Simulation summary

AlTaO4 [I41md]; r²SCAN; EST (hole): 0.43 eV; separation between the STH level and the top of the valence band: 1.91 eV
HgInAsSe [P-4m2]; GGA-PBE; volumetric mass density: 6.40 g cm⁻³; cohesive energy (E_coh): 2.22 eV atom⁻¹; DOS at the Fermi level: 0.12 per eV per atom
chromium thorium nitride CrTh2N3 [Immm], (110) slab; r²SCAN; specific surface energy: 1.6 J m⁻²
PbSi2O6 [P-31m]; HSE06; calculated lowest direct bandgap: 2.94 eV
CuGaSiTe4 (110) surface [I-4], against: TiO2; band alignment (HSE06, as a correction to r2SCAN+rVV10); ΔEc vs rutile TiO2 (HSE06, most stable face): 0.85 eV; hole barrier height from rutile TiO2 (HSE06): -2.68 eV; lowest energy barrier for charge injection from rutile-phase TiO2 with the HSE06 hybrid functional: -2.68 eV
half-Heusler titanium nickel stannide [F-43m], oxygen at an interstitial site (O_{i}); r²SCAN; O–host binding energy for a single guest atom: 1.53 eV; relaxation volume of one O interstitial: 12.2 Å^3; ΔM_tot of the cell on adding one O atom: 0.00 μB
bismuth magnesium sulfide Bi2MgS4 [C2/m]; r²SCAN; cell volume per atom: 26 Å³/atom
LaTeCl [Pmmn]; HSE06; calculated lowest direct bandgap: 2.80 eV
thallium aluminum oxide TlAlO2 [R32]; r2SCAN with spin-orbit coupling; valence-band-edge spin splitting calculated with r²SCAN: 0.000 meV; αR (VBM, r2SCAN): 0.00 eV Å; CBM spin splitting (r2SCAN): 94 meV; r2SCAN VBM valley splitting: 0.000 meV
ZnBeS2 [Pmc21], P on S's site; r2SCAN, against HSE06's band edges; acceptor transition level relative to the valence band maximum: 1.12 eV; ionization energy of the deepest defect level, measured from the nearer band edge: 1.12 eV
Pt3Cu/Re(0001) system at a strain of −0.5% and a temperature of 180 °C; RPBE; lowest second-layer exchange energy: 0.51 eV
bismuth orthoborate [P21/c]; a fit to the RPA's screening (on r2SCAN's bands); inverse screening length μ: 1.33 Å⁻¹